DFT results

free-standing (-111) slab of monoclinic (P21/c) ZrO2 with 6 cation layers, barium doping in the second cation plane, 1 Ba in place of Zr plus 1 O vacancy per 44 Å², bare surfaces by PBEsol on r²SCAN+rVV10 geometries (remark: the same calculation in r2SCAN+rVV10 missed its lab check) → energy change on moving Ba out of the middle of the film, negative if favorable -0.308 eV per Ba